{"compound": "trigonal Hf2SeS3", "space_group": "P-3m1, No. 164", "method": "MS0", "remark": "doubtful: it includes the strain energy of another functional's geometry", "energy of mixing from HfS2 and HfSe2 in the P-3m1 structure [meV/atom]": 2.321}